{"compound": "amorphous HfO2 with 6.7 OH per 100 Å² of surface", "system": "reaction Hf(NMe2)4 → HfC8H24N4(H)* (in which the surface's O-H bond parts, with what it took from the surface in brackets; Hf(NMe2)4 = tetrakis(dimethylamido)hafnium) at a full inhibitor layer of benzotriazole (bound by benzotriazole + OH* → C6H4N3* + H2O; 4.2 per nm²), A = 1.19 nm², P = 10 Pa", "method": "transition-state theory on optB88-vdW//r2SCAN+rVV10", "remark": "not checked against measurements; one patch of a glass that a learned potential made; the inhibitors move aside, over an unknown barrier; with estimated vibrations", "Arrhenius activation energy of the reaction from the adsorbed state (250 °C) [eV]": 2.43, "log10 of the rate constant of the reaction from the adsorbed state in s⁻¹ (250 °C)": -13.5, "log10 of the reaction probability per collision (250 °C)": -23.2}
{"compound": "methylated amorphous SiO2 (a model of SiOCH), with 2.8 Si-CH3 and 1.4 OH per nm²", "system": "reaction O-H* + Co(iPr-amd)2 → O-Co(iPr-amd)* + HiPr-amd (Co(iPr-amd)2 = bis(N,N'-diisopropylacetamidinato)cobalt) at a full inhibitor layer of (dimethylamino)trimethylsilane (bound by SiMe3(NMe2) + H* → SiC3H9* + C2H7N; 0.7 per nm²), 1.45 nm² cell, gas at 10 Pa", "method": "transition-state theory on ωB97M-V//r2SCAN+rVV10", "remark": "not checked against measurements; from a constrained structure, not a true saddle; one patch of a glass that a learned potential made; the slab may have a lower form; with estimated vibrations", "Arrhenius activation energy of the reaction from the adsorbed state (250 °C) [eV]": 0.33, "log10 of the rate constant of the reaction from the adsorbed state in s⁻¹ (250 °C)": 8.3, "log10 of the reaction probability per collision (250 °C)": -5.1}
{"compound": "a-Si3N4 surface bearing 4.3 NH2 groups and 4.3 NH groups per nm²", "system": "reaction N-H* + Ru(EtCp)2 → N-Ru(EtCp)* + EtCpH (Ru(EtCp)2 = bis(ethylcyclopentadienyl)ruthenium) at a full inhibitor layer of phenol (bound by phenol → C6H5O* + H*; 1.7 per nm²), A = 1.16 nm², P = 10 Pa", "method": "transition-state theory on HSE06-D3(BJ)//r2SCAN+rVV10", "remark": "not checked against measurements; its edge-sharing tetrahedra may be unusually reactive; one patch of a glass that a learned potential made; the slab has a lower form; with estimated vibrations", "Arrhenius activation energy of the reaction from the adsorbed state (250 °C) [eV]": 2.85, "log10 of the rate constant of the reaction from the adsorbed state in s⁻¹ (250 °C)": -14.6, "log10 of the reverse rate constant in s⁻¹ (250 °C)": 7.1, "Arrhenius activation energy of desorption of the gaseous product (250 °C) [eV]": 0.65, "log10 of the rate constant of desorption of the gaseous product in s⁻¹ (250 °C)": 12.2, "log10 of the reaction probability per collision (250 °C)": -22.3}
{"compound": "bare tungsten(110)", "system": "reaction C7H18NSi* + H2O → SiMe3(NEt2) + OH* at a full inhibitor layer of (diethylamino)trimethylsilane (bound by SiMe3(NEt2) → SiC7H18N* + ½ H2; 2.0 per nm²), A = 1.48 nm², P = 10 Pa", "method": "transition-state theory on optB88-vdW//r2SCAN+rVV10", "remark": "r2SCAN+rVV10 missed its lab check on layers' densities and losses", "Arrhenius activation energy of the reaction from the adsorbed state (250 °C) [eV]": 0.85, "log10 of the rate constant of the reaction from the adsorbed state in s⁻¹ (250 °C)": 4.9, "log10 of the reverse rate constant in s⁻¹ (250 °C)": -5.8, "Arrhenius activation energy of desorption of the gaseous product (250 °C) [eV]": 0.98, "log10 of the rate constant of desorption of the gaseous product in s⁻¹ (250 °C)": 8.6, "log10 of the reaction probability per collision (250 °C)": -9.2}